At the r2SCAN level, the Zr–vacancy complex (Zr(Y)–V(O)) in cubic Y2O3 (space group No. 206) (charge -1, on the Y site with 6 O at 2.25 to 2.33 Å, atom: Y with 5 O at 2.23 to 2.34 Å, 2.3 Å from the defect) (remark: the ground state's spin is unsure; the vacancy's electrons may be shared out unevenly) shows a QTAIM atomic charge of Y in the ground state of 1.63 e and a Bader charge difference Δq of Y (defective minus pristine crystal) of -0.57 e.
According to r2SCAN, ZrN (space group Fm-3m) (in biaxial tension in (110), equal strains in the plane, free along its normal) has a volume strain εV at 0.8% in-plane biaxial strain of 1.0 %, a volume strain εV at 2% in-plane biaxial strain of 2.6 %, a volume strain εV at 4% in-plane biaxial strain of 5.4 %, a volume strain εV at 6% in-plane biaxial strain of 8.5 % and a volume strain εV at 8% in-plane biaxial strain of 11.6 %.
At the PBEsol level, Al on a Si site at the Si-terminated NiSi2(111)/O-terminated α-quartz SiO2(0001) coincidence interface (1 solute per 0.88 nm², 7:4 surface unit cell match, twist angle 19.1°, SiO2 strain 2.4% and 2.4%) (remark: the same calculation in r2SCAN missed its lab check; an idealized interface, with no sites tried inside the SiO2; the partner has distorted; the conductor would break within itself first; the bare oxygen-rich face may have a lower form) shows a Rice-Wang strengthening energy per solute atom (positive = strengthening, negative = embrittling), solute remaining on the NiSi2 surface of 0.57 eV.
At the LDA level, ZnO:Sn with compensating cation vacancies, layered hexagonal with the layers fixed flat, cation-site fractions 2.08% Sn and 2.08% vacant (fully relaxed, single Zn46SnO48 SQS) (remark: the same calculation in HSE06 missed its lab check) shows a calculated electronic band gap (counting any defect levels) of 1.03 eV.